Simulation summary

| crystal | symmetry | system | functional | remark | surface energy [J/m²] | expt. |
|---|---|---|---|---|---|---|
| (0 0 1) rock salt InAs surface | Fm-3m, cubic | 8.6 Å thick film | DFT-LDA | doubtful: it includes the strain energy of another functional's geometry | 0.54 | InAs (F-43m): surface energy 0.43 J/m² (single crystal, (110) face, indentation) |
| WNi | P4/mmm | (110) surface, 7.5 Å film | DFT (PBE) | doubtful: it includes the strain energy of another functional's geometry | 2.72 | - |
| (11-20) BaCaGa4P4 surface | P-3m1, trigonal | 7.9 Å thick film | MACE-MPA-0 (machine-learned potential) | - | 0.65 | - |
| (0 1 0) HfTi3N2 surface | Amm2, orthorhombic | 7.0 Å thick film | DFT (PBE) | doubtful: it includes the strain energy of another functional's geometry | 2.18 | - |
| CaAg | Cmcm | (100) surface, 8.2 Å film | DFT (PBEsol) | doubtful: it includes the strain energy of another functional's geometry | 0.74 | - |
| (0 1 0) NiSi surface | Pmmn, orthorhombic | 6.5 Å thick film | PW91 | doubtful: it includes the strain energy of another functional's geometry | 1.55 | - |
| (1 1 0) Pb2SeTe surface | P4mm, tetragonal | 12.7 Å thick film | DFT-LDA | doubtful: it includes the strain energy of another functional's geometry | 0.25 | - |
| (0001) corundum-type In2S3 surface | - | 11.7 Å thick film | DFT (PBEsol) | - | 0.20 | - |
| (1 1 0) rock salt SnSe surface | Fm-3m, cubic | 10.5 Å thick film | SCAN | doubtful: it includes the strain energy of another functional's geometry | 0.39 | - |
| (0 1 0) In4NPAs2 surface | Cm, monoclinic | 8.3 Å thick film | PET-OMat-S (machine-learned potential) | - | 0.44 | - |
| PdTeSe | P3m1 | (11-20) surface, 7.8 Å film | PET-OMAD-S (machine-learned potential) | - | 0.82 | - |
| (11-20) PdAuSn2 surface | P-3m1, trigonal | 6.4 Å thick film | PET-MAD-S 1.6 (machine-learned potential) | - | 0.88 | - |
| KCuMnS2 | I-4m2 | (100) surface, 5.8 Å film | DFT (PBEsol) | - | 0.66 | - |
| (0001) CoTiO3 surface | R-3, rhombohedral | 14.0 Å thick film | LDA+U | doubtful: it includes the strain energy of another functional's geometry | 1.40 | - |
| Co | Fd-3m | (111) surface, 13.2 Å film | DFT (PBEsol) | - | 2.80 | Co (phase not stated): mean surface energy 2.282 J/m² (high temperature, printed temperature unit doubtful) |
| (1 0 0) PdNiGe2 surface | Pmn21, orthorhombic | 3.5 Å thick film | PET-OMAD-S (machine-learned potential) | - | 1.29 | - |